Calculated properties

According to GGA-PBE, AlNbO4 [P21, no. 4] has an average nearest-neighbor distance at the 7-coordinate Al site of 2.190 angstrom.